BaEr<sub>2</sub>ZnO<sub>5</sub> [Pnma] / PBE+D3 (remark: of the electrons alone, at long wavelengths) / refraction index 2.13 / birefringence 0.0230
BaGa<sub>2</sub>Si<sub>2</sub>O<sub>8</sub> [C2/c] / DFT-LDA (remark: of the electrons alone, at long wavelengths) / refraction index 1.70 / birefringence 0.0200